First-principles data

When an O atom (bonded to 2 In and 1 Ga; 2.44 Å from the defect) at interstitial H (charge -1; as H on metal; nearest metals In at 1.8 Å, In at 2.0 Å, In at 3.3 Å, Zn at 3.4 Å and Ga at 3.4 Å) in underdense amorphous InGaZnO4 of density 5.53 g/cm³ is calculated with r2SCAN meta-GGA (remark: not checked against measurements; a learned potential made the glass; usually not the lowest form at this charge; without the cell's charged background, about 0.2 eV higher per unit of positive charge; with the core hole its sign may differ), the initial-state O 1s binding-energy shift (relative to its element's mean in the defect-free film) is -0.44 eV and the initial-state O 1s binding-energy shift (relative to the same atom without the defect) is -0.27 eV.